DFT results

The (011) surface of Au2I3Br [P-1] was studied in r2SCAN+rVV10, where its ionization energy equals 6.1 eV.